RuF5(ads) on CO-precovered Ru(0001) with a CO areal density of 7.9 × 10^14 cm⁻², 1.02 nm² cell | r²SCAN+rVV10//rev-vdW-DF2 (remark: the same calculation in rev-vdW-DF2 missed its lab check on clean surfaces) | binding energy to the surface (negative if bound) -3.97 eV | ΔΔE_ads vs. clean surface (positive = weaker binding) 0.95 eV